Simulation summary

r2SCAN+rVV10 gives NaReO₄ (I4₁/a, tetragonal) a theoretical density of 5.68 g/cm^3, a formation energy ΔE_cp relative to the most competing phases of -191 meV/atom and a cohesion energy of 5.42 eV per atom. When it is measured, the density is 5.39 g/cm³ (298 K). r2SCAN predicts that Y₃ZrO (Pm3̄m, cubic) has a theoretical density of 5.32 g/cm^3, a formation energy ΔE_cp relative to the most competing phases of 127 meV/atom, a cohesion energy of 5.34 eV per atom and a total DOS at the Fermi energy of 0.73 per eV per atom. r2SCAN gives Y3ScO6 (R-3) a theoretical density of 4.80 g/cm^3, a formation energy ΔE_cp relative to the most competing phases of -5 meV/atom and a cohesion energy of 7.22 eV per atom. r2SCAN predicts that Mo₂ZnGa₇ (R3̄m, rhombohedral) has a theoretical density of 6.18 g/cm^3, a formation energy ΔE_cp relative to the most competing phases of 116 meV/atom, a cohesion energy of 3.31 eV per atom and a total DOS at the Fermi energy of 0.63 per eV per atom. r2SCAN+rVV10 predicts that Ga₃AsSe₂ (P3m1, trigonal) has a theoretical density of 5.11 g/cm^3, a formation energy ΔE_cp relative to the most competing phases of 33 meV/atom and a cohesion energy of 3.49 eV per atom. r2SCAN gives TiSnO₃ (R3m, rhombohedral) a theoretical density of 5.64 g/cm^3, a formation energy ΔE_cp relative to the most competing phases of 113 meV/atom and a cohesion energy of 5.74 eV per atom. r2SCAN gives CuBe3BS5 (C2221) a theoretical density of 3.04 g/cm^3, a formation energy ΔE_cp relative to the most competing phases of 13 meV/atom and a cohesion energy of 4.52 eV per atom. r2SCAN predicts that Sn₃Ge (Pmn2₁, orthorhombic) has a theoretical density of 5.56 g/cm^3, a formation energy ΔE_cp relative to the most competing phases of 28 meV/atom and a total DOS at the Fermi energy of 0.02 per eV per atom. PBEsol predicts that Ir₂Be₃ (I4/mmm, tetragonal) has a theoretical density of 13.40 g/cm^3, a formation energy ΔE_cp relative to the most competing phases of 12 meV/atom and a total DOS at the Fermi energy of 0.33 per eV per atom. PBEsol gives MnP-type NiSi (Pnma) a theoretical density of 6.11 g/cm^3, a formation energy ΔE_cp relative to the most competing phases of -41 meV/atom and a total DOS at the Fermi energy of 0.25 per eV per atom. When it is measured, the density is 5.99 g/cm³. r2SCAN gives HfTi₅B₄N₄ (R3̄m, rhombohedral) a theoretical density of 6.54 g/cm^3, a formation energy ΔE_cp relative to the most competing phases of 46 meV/atom, a cohesion energy of 6.80 eV per atom and a total DOS at the Fermi energy of 0.25 per eV per atom. PBEsol gives TiTc₂Sb (Fm3̄m, cubic) a theoretical density of 9.86 g/cm^3, a formation energy ΔE_cp relative to the most competing phases of -32 meV/atom and a total DOS at the Fermi energy of 0.53 per eV per atom. r2SCAN predicts that AlB2-type BaGa₂ (P6/mmm, hexagonal) has a theoretical density of 5.31 g/cm^3, a formation energy ΔE_cp relative to the most competing phases of -52 meV/atom, a cohesion energy of 3.15 eV per atom and a total DOS at the Fermi energy of 0.61 per eV per atom. r2SCAN gives Bi₁₂WMo₃Te₂O₃₆ (P1, triclinic) a theoretical density of 8.60 g/cm^3 and a formation energy ΔE_cp relative to the most competing phases of 18 meV/atom. r2SCAN gives La3MgBi5 (P63/mcm) a theoretical density of 8.91 g/cm^3, a cohesion energy of 3.64 eV per atom and a total DOS at the Fermi energy of 0.598 per eV per atom. r2SCAN gives SrCdO₂ (Pnma, orthorhombic) a theoretical density of 6.37 g/cm^3, a formation energy ΔE_cp relative to the most competing phases of -7 meV/atom and a cohesion energy of 4.26 eV per atom. PBEsol predicts that TiRuSi (P6̄2m, hexagonal) has a theoretical density of 7.02 g/cm^3, a formation energy ΔE_cp relative to the most competing phases of 35 meV/atom and a total DOS at the Fermi energy of 0.61 per eV per atom. r2SCAN gives CdSnP₂ (Pna2₁, orthorhombic) a theoretical density of 4.76 g/cm^3, a formation energy ΔE_cp relative to the most competing phases of -21 meV/atom and a cohesion energy of 2.95 eV per atom. Measurements on CdSnP2 (chalcopyrite, I-42d) find a density of 4.853 g/cm³ (X-ray). r2SCAN+rVV10 predicts that β-As₂Te₃ (R3̄m, rhombohedral) has a theoretical density of 6.22 g/cm^3, a formation energy ΔE_cp relative to the most competing phases of 15 meV/atom and a cohesion energy of 2.70 eV per atom. As measured, As2Te3 (C2/m) has a density of 6 g/cm³ (300 K) and a cohesive energy of 2.64 eV per atom (heats of formation). r2SCAN+rVV10 gives TlNbO₂F₂ (Pc, monoclinic) a theoretical density of 6.65 g/cm^3 and a cohesion energy of 5.51 eV per atom. PBEsol gives BaAu₅ (P6/mmm, hexagonal) a theoretical density of 14.53 g/cm^3, a formation energy ΔE_cp relative to the most competing phases of -55 meV/atom and a total DOS at the Fermi energy of 0.46 per eV per atom. r2SCAN gives HgAlSbTe (Pmm2, orthorhombic) a theoretical density of 6.14 g/cm^3, a formation energy ΔE_cp relative to the most competing phases of 55 meV/atom and a cohesion energy of 2.43 eV per atom. r2SCAN gives Ni₂ZnAl (Fm3̄m, cubic) a theoretical density of 7.47 g/cm^3, a formation energy ΔE_cp relative to the most competing phases of 7 meV/atom, a cohesion energy of 4.05 eV per atom and a total DOS at the Fermi energy of 0.50 per eV per atom. r2SCAN gives Ti2Al4C5 (R-3m) a theoretical density of 3.64 g/cm^3, a cohesion energy of 6.04 eV per atom and a total DOS at the Fermi energy of 0.178 per eV per atom.